DFT results

crystal  space group  theory  result
Ti2TcCo  Fm-3m  r²SCAN  largest local moment 1.00 μB; magnetisation μ_0M 0.00 T; absolute DOS spin polarization at E_F 0.00 %; min(E_non-FM) − E_FM -27 meV per magnetic atom
Zr3NbO  Pm-3m  r2SCAN+rVV10  bulk modulus 153 GPa